Calculated properties

H/Si(001)-(2×1), band of the Si-B stretch of BH2 bonded to two Si (mixed with the motion of the slab's own bonds; the lower in wavenumber of 2 such; one mode per cell) at the reacting site after the step BH3(g) + H* → BH2* + H2(g) (at a surface Si atom), 2.4 nm² per periodic cell; PBEsol (remark: the product may have lower forms); mean length of the stretching bonds 2.073 Å